non-crystalline Ga-Zn oxide of metal composition Ga:Zn = 1:5, O atom (of a hydroxyl; neighbours Zn at 1.92 Å (which has 4 O), Zn at 1.95 Å (4 O); H at 0.991 Å; 0.99 Å from the defect) at interstitial H (charge +1; as a hydroxyl; nearest metals Zn at 2.5 Å, Zn at 2.5 Å, Zn at 2.6 Å, Zn at 2.8 Å and Zn at 2.9 Å), 1 eV smearing, energy calibration from the experimental ZnO peak position; r2SCAN with half a core hole (remark: not checked against measurements; a learned potential made the glass; includes a lasting rearrangement of the glass); O K-edge σ_abs at peak 1 of 2: 0.64 Mb; maximum cross-section σ_max of O K-edge absorption peak 2 of 2: 1.41 Mb
N vacancy near the interface of pseudomorphic Al0.5Ga0.5N on GaN(0001), 3.5-Å depth in Al0.5Ga0.5N relative to interface 1, where Al0.5Ga0.5N meets the (0001) Ga-face of GaN, 2 bonds to Al and 2 to Ga; HISS (remark: one site in one model; the same calculation in HSE06 missed its lab check); U_eff = E(q+1) + E(q−1) − 2E(q) at q = +2: -0.16 eV; U_eff = E(q+1) + E(q−1) − 2E(q) at q = +1: 2.83 eV; U_eff = E(q+1) + E(q−1) − 2E(q) at q = 0: 0.29 eV
Re on W's site in amorphous W64B20N16, mean over sites; RPBE on r2SCAN geometries (remark: not checked against measurements; a learned potential made the glass); E_sub with μ_Re and μ_W set to the bulk elements: -0.06 eV
free-standing (011) slab of polar orthorhombic (Pca21) Hf0.5Zr0.5O2 with 8 cation layers, polar axis along [001], Hf and Zr ordered in alternate layers, 1×2 supercell, OH⁻ and H⁺ adsorbed on the positive and negative faces respectively, 1 of each per 75 Å²; one-shot HSE06 on r2SCAN+rVV10 orbitals and geometries (remark: not checked against measurements; sensitive to the arrangement of H; the k-mesh can miss a band edge); electron affinity from the bulk CBM at the negative polar surface: 1.64 eV